beta-Ga2O3 in C2/m, F_O–N_O complex, most favourable atomic arrangement for each defect charge by DFT (r2SCAN) (remark: not checked against measurements) -> relaxation volume (charge 0) 4.2 Å³, slope of the formation energy with tensile biaxial strain in the (001) plane (charge 0) -75 meV/%, slope of the formation energy with tensile strain under uniaxial stress along [100] (charge 0) -23 meV/%
C in Fd-3m, Fe_i, in the lowest-energy configuration along its migration path by hybrid DFT (HSE06) (remark: the same calculation in r2SCAN missed its lab check) -> relaxation volume (charge +1, Fermi level at the valence band top) 14.6 Å³, relaxation volume (charge +1, Fermi level at the conduction band bottom) 15.4 Å³
Ni in Fm-3m, interstitial N, in the lowest form on its migration path by RPBE (remark: this method missed its lab check) -> relaxation volume 8.0 Å³
NiAl in Pm-3m, interstitial C, most stable site, C next to 2 Ni and 4 Al by DFT (r2SCAN) (remark: rough, from a coarse k-mesh) -> relaxation volume 10.3 Å³
α-MoSi2 in I4/mmm, Au on Mo's site by DFT (PBEsol) (remark: not checked against measurements) -> relaxation volume 6.1 Å³, slope of the formation energy with tensile biaxial strain in the (001) plane -192 meV/%, slope of the formation energy with tensile strain under uniaxial stress along [100] -71 meV/%
MgO, Fe_Mg, most favourable atomic arrangement for each defect charge by DFT (r2SCAN) (remark: not checked against measurements) -> relaxation volume (charge -1, Fermi level at the valence band top) 4.7 Å³, relaxation volume (charge -1, Fermi level at the conduction band bottom) -5.1 Å³
4H-CSi in P6_3mc, B_Si, most favourable atomic arrangement for each defect charge by DFT (r2SCAN) (remark: not checked against measurements) -> relaxation volume (charge -1, Fermi level at the valence band top) -6.2 Å³, relaxation volume (charge -1, Fermi level at the conduction band bottom) -6.5 Å³, slope of the formation energy with tensile biaxial strain in the (001) plane (charge -1, Fermi level at the valence band top) 196 meV/%, slope of the formation energy with tensile strain under uniaxial stress along [100] (charge -1, Fermi level at the valence band top) 79 meV/%
beta-N4Si3, Ti_i, most favourable atomic arrangement for each defect charge by DFT (r2SCAN) (remark: not checked against measurements) -> relaxation volume (charge +1, Fermi level at the valence band top) 3.0 Å³, relaxation volume (charge +1, Fermi level at the conduction band bottom) 5.3 Å³
diamond cubic Si in Fd-3m, Re on Si's site, in its lowest form at each charge by DD-r²SCAN -> relaxation volume (charge -1, Fermi level at the valence band top) 0.6 Å³, relaxation volume (charge -1, Fermi level at the conduction band bottom) 3.3 Å³, slope of the formation energy with tensile biaxial strain in the (001) plane (charge -1, Fermi level at the valence band top) -5 meV/%, slope of the formation energy with tensile strain under uniaxial stress along [110] (charge -1, Fermi level at the valence band top) -2 meV/%
Ir in Fm-3m, bound vacancy–fluorine pair, F coordinated by 9 Ir by DFT (r2SCAN) (remark: rough, from a coarse k-mesh) -> relaxation volume -0.6 Å³
RhSi in P2_13, Si_i, (Si-Si)_Si split interstitial, lowest-energy form found by DFT (r2SCAN) -> relaxation volume (128-site supercell) 20.5 Å³
monoclinic HfO2, N_O–Cu_i complex, most favourable atomic arrangement for each defect charge by DD-r²SCAN (remark: not checked against measurements) -> relaxation volume (charge +1, Fermi level at the valence band top) 7.4 Å³, relaxation volume (charge +1, Fermi level at the conduction band bottom) 8.6 Å³
N2OSi2 in Cmc2_1, Cu_Si, most favourable atomic arrangement for each defect charge by DD-r²SCAN (remark: not checked against measurements) -> relaxation volume (charge -3, Fermi level at the valence band top) 16.9 Å³, relaxation volume (charge -3, Fermi level at the conduction band bottom) -13.5 Å³, slope of the formation energy with tensile biaxial strain in the (001) plane (charge -3, Fermi level at the valence band top) -274 meV/%, slope of the formation energy with tensile strain under uniaxial stress along [100] (charge -3, Fermi level at the valence band top) -156 meV/%
Ge, v_Ge, most favourable atomic arrangement for each defect charge by hybrid DFT (HSE06) (remark: the spin is unsure) -> relaxation volume (charge 0) -21.2 Å³, slope of the formation energy with tensile biaxial strain in the (001) plane (charge 0, minimum over orientations) 40 meV/%, slope of the formation energy with tensile biaxial strain in the (001) plane (charge 0, maximum over orientations) 294 meV/%, slope of the formation energy with tensile strain under uniaxial stress along [110] (charge 0, minimum over orientations) 20 meV/%, slope of the formation energy with tensile strain under uniaxial stress along [110] (charge 0, maximum over orientations) 144 meV/%
ordered Hf0.5Zr0.5O2 in Pc, v_Zr, ordered alloy, lowest-energy configuration for each charge state by hybrid DFT (HSE06) (remark: not checked against measurements) -> relaxation volume (charge -2, Fermi level at the valence band top) 5.7 Å³, relaxation volume (charge -2, Fermi level at the conduction band bottom) 2.2 Å³, slope of the formation energy with tensile biaxial strain in the (001) plane (charge -2, Fermi level at the valence band top) 16 meV/%, slope of the formation energy with tensile strain under uniaxial stress along [100] (charge -2, Fermi level at the valence band top) 88 meV/%
AlN, Li_Al–v_N complex, most favourable atomic arrangement for each defect charge by hybrid DFT (HSE06) (remark: not checked against measurements) -> relaxation volume (charge -1, Fermi level at the valence band top) 0.6 Å³, relaxation volume (charge -1, Fermi level at the conduction band bottom) -6.4 Å³, slope of the formation energy with tensile biaxial strain in the (001) plane (charge -1, Fermi level at the valence band top) -143 meV/%, slope of the formation energy with tensile strain under uniaxial stress along [100] (charge -1, Fermi level at the valence band top, minimum over orientations) -59 meV/%, slope of the formation energy with tensile strain under uniaxial stress along [100] (charge -1, Fermi level at the valence band top, maximum over orientations) -34 meV/%